Calculated properties

r2SCAN meta-GGA run on Sr2SeBr2 in R-3m, freestanding sheet, 2 monolayers finished: VBM depth below vacuum = 7.0 eV
r2SCAN meta-GGA run on InGa2AsSb2 in Imm2, (100) slab, t_film = 8.6 Å finished: VBM depth below vacuum = 5.0 eV
DFT-LDA run on SbTeCl, neutral Sb vacancy in a sheet, 36-atom cell (remark: doubtful) finished: VBM depth below vacuum = 5.5 eV
r2SCAN meta-GGA run on Rb2NaMnF6 in I4/mmm, (100) slab, t_film = 8.8 Å finished: VBM depth below vacuum = 5.4 eV
r2SCAN+SOC run on PtBiS in P213, (001) slab, t_film = 6.3 Å finished: VBM depth below vacuum = 4.7 eV
HSE03 run on WAlO4 in C2/m, (110) surface, 9.7 Å film finished: VBM depth below vacuum = 6.0 eV
LAK run on Al2MoO6 in P42/mnm, (100) surface, 9.0 Å film finished: VBM depth below vacuum = 7.6 eV
HSE06 hybrid DFT run on low cristobalite (SiO2), (001) slab, t_film = 12.3 Å finished: VBM depth below vacuum = 9.3 eV [measured: SiO2 (amorphous): ionisation energy 9.4 eV]
rev-vdW-DF2 run on SrHN in I4mm, (110) slab, t_film = 13.2 Å finished: VBM depth below vacuum = 2.6 eV
r2SCAN+D3(BJ)-ATM run on BaCaCdAs2 in Cmc21, (010) slab, t_film = 8.8 Å finished: VBM depth below vacuum = 2.5 eV
r2SCAN meta-GGA run on In2Al3P3As2 in Imm2, (010) slab, t_film = 8.1 Å finished: VBM depth below vacuum = 5.4 eV
DFT-LDA run on CuBiSeTe in R-3m, freestanding sheet, thickness 1 layer finished: VBM depth below vacuum = 5.1 eV
r2SCAN+D4 run on Cd4HgS3Te2 in Cm, (010) surface, 6.5 Å film finished: VBM depth below vacuum = 5.7 eV
DFT-LDA run on Sr2AlGeP in P21/m, (010) surface, 12.7 Å film finished: VBM depth below vacuum = 3.2 eV
DFT-LDA run on K2HgSnSe4 in I-42m, (001) slab, t_film = 10.4 Å finished: VBM depth below vacuum = 5.5 eV
HSE06 hybrid DFT run on YBiO4 in C2/c, (010) slab, t_film = 16.6 Å finished: VBM depth below vacuum = 8.2 eV